Task: estimate the PBEsol ΔSCF on r2SCAN+rVV10 geometries result for an N atom (bonded to H, C and N, and to Mo of the surface) of intact adsorbed benzotriazole on bare Mo(110) (coverage 0.89 per nm²) (remark: not checked against measurements).
Answer: core-level N 1s binding-energy shift (relative to N bonded to H, C and N in gaseous benzotriazole, after adding the adsorbate-free surface's work function) -1.58 eV

Q: What does r2SCAN-D4//rev-vdW-DF2 give for solid Ti(C5H4SiMe3)(C7H7) (C5H4SiMe3 has SMILES C[Si](C)(C)c1cc[cH-]c1, C7H7 has SMILES C1=CC=C[CH-]C=C1) (molecular crystal, space group P21/c, 4 formula units per primitive cell, hypothetical packing copied from the Zr analogue) (remark: the same calculation in rev-vdW-DF2 missed its lab check on differences between like compounds)?
A: The sublimation energy at 0 K without ZPE is 98.5 kJ mol⁻¹, the heat of sublimation at 298 K is 93.1 kJ mol⁻¹ and the change in D4 dispersion energy on sublimation (static, gas minus crystal) is 64.3 kJ mol⁻¹.

Q: What does scalar-relativistic LDA give for the isolated neutral O–Cl diatomic system (lowest electronic state found, relative to the separate atoms) (remark: not checked against measurements)?
A: The pair potential V(r) at r = 0.1 Å is 10127.4 eV, the pair potential V(r) at r = 0.125 Å is 7111.1 eV, the pair potential V(r) at r = 0.15 Å is 5254.7 eV, the pair potential V(r) at r = 0.2 Å is 3131.4 eV, the pair potential V(r) at r = 0.25 Å is 1982.1 eV and the pair potential V(r) at r = 0.3 Å is 1309.5 eV.

Q: What does r2SCAN give for interfacial Sn in the Mo(110)/Si3N4(0001) coincidence interface (beta polymorph of Si3N4) (one solute atom per 1.05 nm², matched at 15:2 surface cells, rotated by 19.5°, Si3N4 strained by 3.6% and 1.5%) (remark: not checked against measurements; an idealized interface, with no sites tried inside the Si3N4; the fracture surfaces are metastable; includes a transfer of charge that parted faces wouldn't have)?
A: The fracture-surface segregation energy of a solute from a substitutional site in bulk Mo to the Si3N4 fracture surface, negative if bound is -1.39 eV.

Task: estimate the ωB97M-V//r2SCAN+rVV10 result for HF-adsorbed hydroxylated α-Al2O3 (0001) surface, 15.3 bridging OH groups/nm² (coverage 0.73 per nm², intact) (remark: not checked against measurements).
Answer: E_slab+ads − E_slab − E_ads,free -0.84 eV

Q: What does r2SCAN-D4//ωB97X-D3(BJ) give for the Zn(OAc) + Cl channel of gas-phase ZnCl(OAc) dissociation (remark: not checked against measurements)?
A: The energy required to break the bond at T = 0 K is 4.40 eV.

Q: What does harmonic transition-state theory on RPBE//rev-vdW-DF2 give for Al(N(CH3)2)2F(ad) → Al(N(CH3)2)2(ad) + F(ad) on RuAl(100) (Al-terminated)?
A: The log10 of the forward rate constant in s⁻¹ at 200 °C is 2.2, the log10 of the forward rate constant in s⁻¹ at 300 °C is 4.2, the log10 of the forward rate constant in s⁻¹ at 400 °C is 5.6, the log10 k_b (s⁻¹ per site, unit coverages) at 300 °C is 9.3 and the log₁₀ of the surface reaction probability per collision from the gas phase at 300 °C is -0.2.

Task: estimate the HSE06 result for substitutional rhodium on the hafnium site (RhHf) in baddeleyite-type HfO2 (in its lowest form at each charge) (remark: the spin is unsure; not checked against measurements).
Answer: relaxation volume in charge state +1 with the Fermi level at the valence band maximum -1.7 Å^3 and defect relaxation volume in charge state +1 at E_F = E_CBM -1.6 Å^3

Task: estimate the PBEsol ΔSCF on r2SCAN+rVV10 geometries result for a C atom (in CH3AlCl; bonded to 3 H and Al) of reacted AlMe2Cl (split into CH3AlCl (on O) and CH3 (on Si)) on dehydrated amorphous SiO2 surface exposing strained silicon atoms and bearing 1.4 free OH groups per square nanometer (coverage 0.69 per nm²) (remark: its lab check passed, but had no case like this; one small patch, and a learned potential made the glass; the surface is metastable, as it has a lower form; other products may be lower).
Answer: C 1s core ionization energy (relative to the vacuum level of the surface with no adsorbate, calibrated using one experimental peak) 290.09 eV

Q: What does harmonic transition-state theory on RPBE//rev-vdW-DF2 give for the step in which adsorbed AlH(CH3)2 and adsorbed CuI react to give adsorbed AlH(CH3)2I and adsorbed Cu on Al-terminated θ-CuAl2(001) (remark: the surface itself rearranges)?
A: The log10 of the forward rate constant in site⁻¹ s⁻¹ at 200 °C and unit coverages is 3.4, the log10 of the forward rate constant in site⁻¹ s⁻¹ at 300 °C and unit coverages is 4.8, the log10 of the forward rate constant in site⁻¹ s⁻¹ at 400 °C and unit coverages is 5.9 and the log10 k_b (s⁻¹ per site, unit coverages) at 300 °C is 8.0.

Q: What does ωB97M-V/SMD//B3LYP-D4 give for the aqueous cleavage of the Si-H bond of Si(GeH3)F2-H (a cluster model of SiGe) by HF (3 further explicit waters, etchant at 1 mol/L, associative path) (remark: this method missed its lab check)?
A: The contribution of the gas-phase electronic energy to Δ‡G at T = 25 °C is 10.5 kJ mol⁻¹, the implicit solvation contribution to the free energy barrier at 25 °C is 3.3 kJ mol⁻¹, the ZPE contribution to ΔG‡ at 25 °C is -3.8 kJ mol⁻¹, the thermal enthalpy term in the activation free energy at 25 °C is 2.8 kJ mol⁻¹ and the entropic component of the activation free energy (−TΔS, 25 °C) is 43.3 kJ mol⁻¹.

Q: What does r2SCAN+rVV10//rev-vdW-DF2 give for CH3C(C)C(CH)CH2 adsorbed on the Ru (10-15) facet (remark: the same calculation in rev-vdW-DF2 missed its lab check)?
A: The formation energy relative to CH4(g) and H2(g) is 4.90 eV.